Calculated properties

PBEsol run on Br6InK2Tl3 [C2, #5], (001) biaxial strain, ε_∥ = +1.5%, ε_⊥ = 0 (remark: without LO-TO splitting) finished: highest-frequency Γ mode without LO–TO splitting = 114 cm⁻¹
rVV10 run on GaIn3S2Se2 [R3m, #160], 1.5 GPa (remark: without LO-TO splitting) finished: highest-frequency Γ mode without LO–TO splitting = 279 cm⁻¹
LDA run on γ-BrH4N, [100] axis strained uniaxially by +1.5% (remark: without LO-TO splitting) finished: highest-frequency Γ mode without LO–TO splitting = 3060 cm⁻¹; vs experiment: unstrained BrH4N (phase II, disordered cubic (CsCl type), P-43m): highest zone-centre phonon = 3135 cm⁻¹ (single crystal, 300 K, F2 N-H stretch (nu3), highest Raman-active fundamental, Raman scattering)
PBEsol run on O3W [P4/nmm, #129] (remark: without LO-TO splitting) finished: highest-frequency Γ mode without LO–TO splitting = 1033 cm⁻¹
r²SCAN run on Cd2HgS5Zn2 [R3m, #160] (remark: without LO-TO splitting) finished: highest-frequency Γ mode without LO–TO splitting = 333 cm⁻¹
PBEsol run on GaIn3N4 [R3m, #160] (remark: without LO-TO splitting) finished: highest-frequency Γ mode without LO–TO splitting = 652 cm⁻¹
HSE06 run on C3HfZr2 [P3m1, #156] (remark: without LO-TO splitting) finished: highest-frequency Γ mode without LO–TO splitting = 688 cm⁻¹
PBEsol run on BaO3Si [R-3m, #166], [1-100] axis strained uniaxially by -3% (remark: without LO-TO splitting) finished: highest-frequency Γ mode without LO–TO splitting = 805 cm⁻¹
PBEsol run on InLaSe2 [Amm2, #38] (remark: without LO-TO splitting) finished: highest-frequency Γ mode without LO–TO splitting = 194 cm⁻¹
PET-OMAD-S (machine-learned potential) run on AgScSe2 [P-3m1, #164] (remark: without LO-TO splitting) finished: highest-frequency Γ mode without LO–TO splitting = 263 cm⁻¹
PBEsol run on BaPbS2 [Pm, #6] (remark: without LO-TO splitting) finished: highest-frequency Γ mode without LO–TO splitting = 205 cm⁻¹
PBEsol run on GeIn2SnSr3 [Imm2, #44] (remark: without LO-TO splitting) finished: highest-frequency Γ mode without LO–TO splitting = 194 cm⁻¹
SevenNet-l3i5 (machine-learned potential) run on BeZn3Se2Te2 [Pmm2] (remark: without LO-TO splitting) finished: highest-frequency Γ mode without LO–TO splitting = 443 cm⁻¹
PBEsol run on Se2TlY [P6_3/mmc, #194], (0001) biaxial strain, ε_∥ = +2%, ε_⊥ = 0 (remark: without LO-TO splitting) finished: highest-frequency Γ mode without LO–TO splitting = 214 cm⁻¹
r²SCAN run on Sc6CuAuIn4 [I4/mmm], +1.5% biaxial strain in the (001) plane (remark: without LO-TO splitting) finished: highest-frequency Γ mode without LO–TO splitting = 241 cm⁻¹
PBEsol run on Ga5IrTi3 [P-62m, #189] (remark: without LO-TO splitting) finished: highest-frequency Γ mode without LO–TO splitting = 264 cm⁻¹
r²SCAN run on Ni3Pd [Pm-3m, #221], lattice fixed to that of Ni3Fe (remark: without LO-TO splitting) finished: highest-frequency Γ mode without LO–TO splitting = 323 cm⁻¹
PBEsol run on SbSc2Te [P4/mmm, #123] (remark: without LO-TO splitting) finished: highest-frequency Γ mode without LO–TO splitting = 223 cm⁻¹
PET-MAD-S 1.6 (machine-learned potential) run on As2BGa3N2 [Cm, #8] (remark: without LO-TO splitting) finished: highest-frequency Γ mode without LO–TO splitting = 777 cm⁻¹
HSE06 run on HgNiSn2Y [I-4m2, #119] (remark: without LO-TO splitting) finished: highest-frequency Γ mode without LO–TO splitting = 214 cm⁻¹
HSE06 run on AuBiIn [P6_3mc, #186] (remark: without LO-TO splitting) finished: highest-frequency Γ mode without LO–TO splitting = 119 cm⁻¹
r²SCAN run on Cd4Hg2STe5 [P3m1, #156] (remark: without LO-TO splitting) finished: highest-frequency Γ mode without LO–TO splitting = 261 cm⁻¹
rVV10 run on FHg [I4/mmm, #139] (remark: without LO-TO splitting) finished: highest-frequency Γ mode without LO–TO splitting = 315 cm⁻¹
WC run on PdSb2 [Pnnm, #58] (remark: without LO-TO splitting) finished: highest-frequency Γ mode without LO–TO splitting = 209 cm⁻¹